Computed values

When CsBiNb₂O₇ (cesium bismuth niobium oxide) (space group Amm2) is calculated with r2SCAN, the formation energy is -2.49 eV per atom.
When Cr₃RhN (chromium rhodium nitride) (space group Pm3̄m) is calculated with r2SCAN, the formation energy is -0.34 eV per atom.